Computed values

crystal, symmetry, theory, remark, lowest q = 0 optical phonon frequency ν_opt (minus sign if imaginary) [cm^-1]
orthorhombic CoCu3, Cmmm, EAM (force field), -, 111.0
VNiSi3, Cmmm, PET-OMat-S (machine-learned potential), doubtful: it relaxed to a cell whose proportions differ from the given one's by over 8%, 63.69
V3Fe4Ga, Pmmm, DFT (PBEsol), -, 122.5
tetragonal ZnCd3Ta2Pd18, I4mm, PET-OMAD-S (machine-learned potential), -, 61.74